DFT results

## amorphous Al2O3 with 7.2 F per nm², reaction aniline → NHPh* + H* (by N-H scission), 1.11 nm² cell
r²SCAN+rVV10 results
remark: one patch of a glass that a learned potential made; the slab has a lower form
Bader charge of the reacting Al atom at the transition state: 2.57 e
Bader charge of the reacting O atom at the transition state: -1.51 e
Bader charge of the reacting N atom at the transition state: -1.52 e
Bader charge of the reacting H atom at the transition state: 0.61 e